Calculations on one Pt atom on free-standing monolayer 1H-MoSe2 with one Se vacancy in the upper face with r2SCAN+rVV10 (remark: not checked against measurements) yield a barrier to pass through the sheet from where it lands (from above) of 4.38 eV and a barrier to pass through the sheet from where it lands (from below) of 1.35 eV.
Calculations on the reaction Hf(OtBu)4 → C16H35HfO4* + H* (by C-H scission; Hf(OtBu)4 = tetrakis(tert-butoxo)hafnium) at a full inhibitor layer of 3-hexyne (bound by hexyne → C6H9* + ½ H2; 3.2 per nm²) on bare Ru(0001) (1.57 nm² cell, gas at 10 Pa) with transition-state theory on optB88-vdW//r2SCAN+rVV10 (remark: not checked against measurements; an unconfirmed saddle; assumes that the H is carried off; the inhibitors move aside, over an unknown barrier; with estimated vibrations) yield a log10 of the net rate per site in s⁻¹, ignoring competing reactions (150 °C) of -18.6, a log10 of the net rate per site in s⁻¹, ignoring competing reactions (250 °C) of -16.2 and a log10 of the net rate per site in s⁻¹, ignoring competing reactions (350 °C) of -14.5.
With r2SCAN, we obtain for the C11b MoSi₂ (112)[11̄0] symmetric tilt GB with Ag on Mo sites (GB solute coverage = 1.22 atoms nm⁻²) (remark: not checked against measurements) a segregation energy from the same sort of site in bulk MoSi2 (negative if bound) (most stable site) of -0.90 eV.
Calculations on a Ga atom (neighbours O at 1.84, 1.87 and 1.92 Å; nearest metal Ga at 2.98 Å; 1.61 Å from the defect) with the most spin in its sphere at an O vacancy (charge +1; the missing O was bonded to 2 Ga and 1 Zn; nearest metals Ga at 1.6 Å, Zn at 2.0 Å, Ga at 2.5 Å, Ga at 2.8 Å and Ga at 3.2 Å) in amorphous Ga-Zn mixed oxide with a molar Ga-to-Zn ratio of 5:1 with HSE06 on r2SCAN geometries (remark: a learned potential made the glass; this form is never the stable one in HSE06) yield a net s spin on the atom (in its PAW sphere) of 0.154 electrons, a net p spin on the atom (in its PAW sphere) of 0.126 electrons and a net d spin on the atom (in its PAW sphere) of 0.006 electrons.
With HISS, we obtain for a near-interface Ge dangling-bond defect backed by one Ge and two Si at SiO₂ on relaxed Si₀.₇₅Ge₀.₂₅(001) (0.9 Å into the Si0.75Ge0.25 from interface 1, total charge +1, reaction: Ge-H + H on an anion → bare Ge + H2) (remark: one path at one site in one model; the same calculation in HSE06 missed its lab check) an energy of the transition state relative to the neutral dangling bond alone, H2 in the gas and a hole at the valence edge of Si0.75Ge0.25 of 0.49 eV and an energy of the final state relative to the neutral dangling bond alone, H2 in the gas and a hole at the valence edge of Si0.75Ge0.25 of 0.02 eV.
With r2SCAN+rVV10//rev-vdW-DF2, we obtain for Zn(C₂H₅)₂* + MoF₅* → Zn(C₂H₅)₂F* + MoF₄* on Mo(110) (remark: this method puts whole depositions too far uphill; a bond is so stretched that an adsorbate may be little more than its pieces) a reaction energy (each species adsorbed separately) of -0.39 eV.
Calculations on normal Zn-O bond near the interface of a-Al₂O₃ on a-InGaZn₄O₇ (0.2 Å into the amorphous Al2O3 from interface 1, total charge 0, reaction: among the atoms of Zn-O + HF, a step that breaks Zn-O, O-H, O-Al, Al-O, Al-O, Al-O, Al-O and F-H and forms Ga-O, O-Al, O-Al, O-Al, Al-O, Al-F, Al-O, Al-O, Al-O, Al-F, Al-O and O-H) with r2SCAN+rVV10 (remark: one path at one site in one model; a more direct path may be much lower; an end point may not be fully relaxed; more than one step, with one saddle converged; not checked against measurements) yield an energy of the transition state relative to the neutral site alone and HF in the gas of 0.25 eV.
Calculations on a single H trapped at an O vacancy in amorphous In–W–O with an In:W cation ratio of 14:1 (defect charge +1, H bridging two In at 1.91 and 2.06 Å, H to nearest O 2.63 Å) with r2SCAN (remark: a learned potential made the glass; this method's wavenumbers just missed their lab check) yield a highest harmonic wavenumber of H of 1272 cm-1 and a Bader charge of H of -0.46 e.
Calculations on the gas-phase reaction ZnEt2 + NH3 → ZnEt(NH2) + C2H6 with ωB97M-V//PBE0-D3(BJ) (remark: not checked against measurements; the barrier from the reactants' complex may be much higher) yield an activation enthalpy at 298 K (one step, from separated reactants) of 107.4 kJ/mol, a Gibbs energy of activation at 298 K and 1 bar (one step, from separated reactants) of 150 kJ/mol, a Gibbs energy of activation at 500 K and 1 bar (one step, from separated reactants) of 180 kJ/mol and a Gibbs energy of activation at 700 K and 1 bar (one step, from separated reactants) of 209 kJ/mol.
With ωB97M-V//r2SCAN+rVV10, we obtain for adsorbed MoO₂Cl₂ on bare amorphous InGaZnO₄ (not dissociated, surface concentration 0.86E14 cm-2) (remark: not checked against measurements; partly dissociated, with a bond stretched by over 18%; one small patch, and a learned potential made the glass; at best metastable, as a reacted form is lower in r2SCAN+rVV10) an adsorption energy (negative if bound) of -3.11 eV.
Calculations on the gas-phase dissociation Ta(NtBu)Br3 → Ta(NtBu)Br2 + Br with B2GP-PLYP-D3(BJ)//ωB97X-D3(BJ) (remark: not checked against measurements) yield a bond dissociation energy at 0 K of 4.42 eV.
Calculations on Fe grown pseudomorphically on Nb(110) with rev-vdW-DF2 (remark: the same calculation in r2SCAN+rVV10 missed its lab check on wetting) yield an energy per atom to add monolayer 1 from the unstrained bulk metal (negative if it wets) of 0.30 eV, an energy per atom to add monolayer 2 from the unstrained bulk metal of 0.20 eV, an energy per atom to add monolayer 3 from the unstrained bulk metal of 0.41 eV, a change in surface energy from the first monolayer, against the bulk metal of 0.62 J/m², a binding energy per atom of the first monolayer against free atoms (positive if bound) of 4.74 eV and an energy per atom to bury the first monolayer under the substrate's top layer of -0.01 eV.
With r2SCAN+rVV10, we obtain for a gain peak (mostly the Si-H stretch of SiH bonded to three Si) in the infrared difference spectrum (after less before, reacting groups only, field normal to the surface, 20 cm-1 line width) of the step SiH4(g) → SiH3* + H* (at the two atoms of one dimer (bare Si and bare Si)) on clean Si(001)-2×1 (2.4 nm² cell) (remark: the product may have lower forms) a harmonic wavenumber of 2158 cm-1.
With scalar-relativistic Hartree-Fock, we obtain for an isolated neutral Ar–Ba atom pair (lowest-energy electronic solution found, vs. two non-interacting atoms) (remark: not checked against measurements) an interaction energy (2 Å apart) of 8.152 eV, an interaction energy (2.2 Å apart) of 4.394 eV, an interaction energy (2.4 Å apart) of 2.391 eV, an interaction energy (2.6 Å apart) of 1.349 eV, an interaction energy (2.8 Å apart) of 0.816 eV and an interaction energy (3 Å apart) of 0.541 eV.
Calculations on a Zn atom (bonded to 4 O; 2.60 Å from the defect) at an O vacancy holding one H (charge -1; as H on metal; the missing O was bonded to 1 In and 2 Zn; nearest metals Zn at 1.6 Å, Zn at 1.9 Å, In at 2.0 Å, Zn at 3.0 Å and Zn at 3.1 Å) in amorphous indium gallium zinc oxide with an atomic ratio of In:Ga:Zn = 1:1:2 with r2SCAN (remark: such values missed their lab check; a learned potential made the glass; it may ionize in a larger cell; metals trap two of the electrons, and in HSE06 such forms are almost never as stable as charge +1) yield a quadrupole coupling C_Q of ⁶⁷Zn of 27.7 MHz and a field-gradient asymmetry η of 0.13.
Calculations on an O atom (bonded to 3 Ga; 2.38 Å from the defect) at interstitial H (charge +1; as a hydroxyl; nearest metals Ga at 2.3 Å, Ga at 2.4 Å, Ga at 2.5 Å, Ga at 2.8 Å and Ga at 3.4 Å) in amorphous In-Ga mixed oxide with a molar In-to-Ga ratio of 1:5 with HSE06 on r2SCAN geometries (remark: such values missed their lab check; a learned potential made the glass; includes a lasting rearrangement of the glass) yield a quadrupole coupling C_Q of ¹⁷O of 5.25 MHz.